{"compound": "Cu4 supported on Si(100)-2×1 saturated with NH2 and H (one of each per dimer, all NH2 on the same side of the row)", "system": "lowest form found, unreacted with the surface", "method": "r2SCAN+rVV10", "remark": "this method missed its lab check; an atom lies within the surface; includes the cost of raising sunken adatoms to the surface; rests on an intact structure that is metastable against reacting with the surface", "energy gain per atom on clustering of isolated adatoms (positive if clustering is favorable) [eV]": 0.62}
{"compound": "a 3-atom Al cluster on TiN(111), with a full layer of O in the places of the next N", "system": "lowest form found, unreacted with the surface", "method": "RPBE", "remark": "the same calculation in r2SCAN+rVV10 missed its lab check; an idealized termination", "energy gain per atom on clustering of isolated adatoms (positive if clustering is favorable) [eV]": -0.15, "adatom detachment energy (one atom, final state an isolated adatom) [eV]": -0.19, "energy per atom above the bulk-metal reference [eV]": 0.30, "E_bind per atom, free-atom reference (positive = stable) [eV]": 2.85}